At the PBE0-D3(BJ) level, gaseous Y(NCO)3 shows an Y-N internuclear separation (center-ligand) of 2.138 Å, an IAO partial charge of the central Y atom of 1.54 e and a net atomic charge of the central yttrium atom by Bader partitioning of 2.28 e.